Computed values

Mo(110) (clean surface), reaction Ru(EtCp)2 → Ru(EtCp)* + EtCp* (Ru(EtCp)2 = bis(ethylcyclopentadienyl)ruthenium) at a full inhibitor layer of acetylacetone (enol) (bound by Hacac → C5H7O2* + ½ H2; 3.3 per nm²), cell footprint 1.54 nm², gas pressure set to 10 Pa
functional: transition-state theory on r²SCAN+rVV10
remark: not checked against measurements; a surface atom is drawn up, over an unknown barrier; from a constrained structure, not a true saddle; with estimated vibrations
log10 of the prefactor of the reaction from the adsorbed state in s⁻¹ (250 °C): 12.9
log10 of the rate constant of the reaction from the adsorbed state in s⁻¹ (250 °C): -49.8